* isolated neutral Na–Re diatomic system, lowest electronic state found, the interaction energy over the bare nuclei's repulsion: scalar-relativistic r²SCAN (remark: not checked against measurements; lacks spin-orbit coupling, which matters here) screening function χ at an internuclear separation of 2.6 Å -5.86e-05
* [Ga(C7H5O2)(H2O)5]²⁺ complex in water, octahedral, singlet, ligand bound by 1 carboxyl O; ligand, in any protonation state: benzoate: B3LYP-D4/C-PCM with 12 explicit outer waters mean Ga–O_carboxyl distance 1.978 Å, average gallium–water bond length 1.996 Å, number of hydrogen bonds accepted from the solute by outer-shell water molecules 9, number of HOH···solute hydrogen bonds from the outer waters 1
* amorphous In-Ga oxide (In:Ga = 3:1), O atom (neighbours Ga at 1.92 Å (which has 4 O), Ga at 1.92 Å (3 O), In at 2.39 Å (7 O), In at 2.44 Å (6 O); 3.07 Å from the defect) at an O vacancy (charge +1; the missing O was bonded to 2 In and 1 Ga; nearest metals Ga at 1.8 Å, In at 2.5 Å, In at 2.6 Å, Ga at 2.9 Å and In at 3.6 Å): DFT (r2SCAN) (remark: a learned potential made the glass; it may ionize in a larger cell; this form is never the stable one in HSE06) integrated s spin density within the atom's PAW sphere 0.005 electrons, p-electron spin moment of the atom within its PAW sphere 0.050 electrons
* atomic nitrogen on the bare AlN(10-10) surface, coverage 1.08 per nm²: RPBE-D3//r²SCAN+rVV10 (remark: not checked against measurements) ΔE_ads (negative means binding) -2.69 eV, adsorption energy using one-half the total energy of free N2 as the zero 2.36 eV
* the gas-phase dissociation CHF2Cl → CHF2 + Cl: CCSD(T)//ωB97X-D3(BJ) (remark: not checked against measurements) BDE at 0 K 3.64 eV
* gas-phase reaction BCl3(NHMe2) → BCl3 + HNMe2: ωB97M(2)//PBE0-D3(BJ) (remark: this method missed its lab check) BDE at 298 K 138.2 kJ/mol
* gas-phase dissociative electron attachment e⁻ + Hf(NHMe)(OMe)3 → Hf(OMe)3 + NHMe⁻: ωB97M-V//ωB97X-D3(BJ) (remark: not checked against measurements) thermochemical threshold Eth(0 K) 3.80 eV
* the gas-phase dissociative ionization e⁻ + MgH(iPr) → Mg(iPr) + H⁺ + 2 e⁻: ωB97M-V//ωB97X-D3(BJ) (remark: not checked against measurements) thermochemical threshold Eth(0 K) 16.41 eV
* W [Im-3m, No. 229], substitutional Au solute on the W site at a coherent (112) twin boundary: DFT (r2SCAN) (remark: not checked against measurements) E_seg at the site nearest the fault plane, negative for binding -0.496 eV, ΔE_seg (most favorable site near the fault, negative = segregation favored) -0.789 eV
* CH2* → CH* + H* on the Mo/Si-terminated (110) surface of tetragonal MoSi2: harmonic transition-state theory on r²SCAN+rVV10//rev-vdW-DF2 (remark: the same calculation in rev-vdW-DF2 missed its lab check on barriers) log10 of the forward rate coefficient in s⁻¹ at 200 °C 11.7, log10 of the forward rate coefficient in s⁻¹ at 300 °C 12.0, log10 of the forward rate coefficient in s⁻¹ at 400 °C 12.2, log10 of the reverse rate coefficient in s⁻¹ per surface site at 300 °C, for unit coverages of the reacting species 5.7
* wurtzite Al0.67Sc0.33N(0001) thin-film capacitor with its top and bottom Pt(111) electrodes shorted together, 8 cation planes thick, ordered alloy with zigzag chains of the rarer cation, fcc Pt strained to fit the film, abrupt single-domain model, with 1/3 H added for each outermost cation at its top interface, at the bottom electrode: PBEsol on r²SCAN+rVV10 geometries (remark: the same calculation in r2SCAN+rVV10 missed its lab check; includes any change in the interface's bonding) electron barrier with polarization pointing away from the electrode minus that with it pointing toward the electrode -0.29 eV
* gaseous MoO2(OH), name: hydroxodioxomolybdenum: B2GP-PLYP-D3(BJ)//ωB97X-D3(BJ) (remark: not checked against measurements) VIE 8.91 eV, first adiabatic ionization energy 8.70 eV, EA_vert 1.54 eV, AEA 1.80 eV, vertical detachment energy of the anion 1.90 eV
* dissociation of adsorbed Hf(NH2)Br into adsorbed Hf(NH2) and Br on the Hf/N-terminated HfN(100) surface: harmonic transition-state theory on rev-vdW-DF2 (remark: this method missed its lab check on barriers; the program warned about an electronic state) log10 of the forward rate coefficient in s⁻¹ at 200 °C 2.2, log10 of the forward rate coefficient in s⁻¹ at 300 °C 4.0, log10 of the forward rate coefficient in s⁻¹ at 400 °C 5.3, log10 of the reverse rate coefficient in s⁻¹ per surface site at 300 °C, for unit coverages of the reacting species 12.3
* vacuum-separated Hf0.5Zr0.5O2 (111) slab containing 5 cation planes and constructed from the non-centrosymmetric orthorhombic structure (space group Pca2_1), polar axis c, Hf and Zr in alternate planes, with 2 × (O replaced by 2 F) on each face per 45 Å² cell: PBEsol on r²SCAN+rVV10 geometries (remark: not checked against measurements; includes the effect of the field from its faces' net charge) slab excess energy over the bulk crystal and isolated HF and H2O at 0 K, divided by the combined area of both faces 0.004 J m⁻², excess energy over the bulk monoclinic (P21/c) polymorph and free HF and H2O molecules at 0 K 56.2 meV per cation, reaction energy ΔEr of the pristine film with HF, releasing H2O, per O replaced by 2 F (negative if favourable) -1.907 eV
* alpha-Al2O3 [R-3c], S on O's site, net spin 1 μB at charge +3 and 0 μB at charge +2, in a metastable form at charge +2: hybrid DFT (HSE06) (remark: it has rearranged away from the named sites; one charge is never the lowest (negative U)) (3+/2+) triple donor level above the valence band 1.84 eV, (3+/2+) triple donor level below the conduction band 6.28 eV
* adsorbed H2S on bare Re(0001), coverage 0.95 per nm², reacted: split into S (on Re) and 2 × H (on Re), 2 S-H bonds opened: RPBE (remark: the same calculation in r2SCAN+rVV10 missed its lab check; other products may be lower) energy change on reactive adsorption of the gas-phase molecule (negative if exothermic) -3.31 eV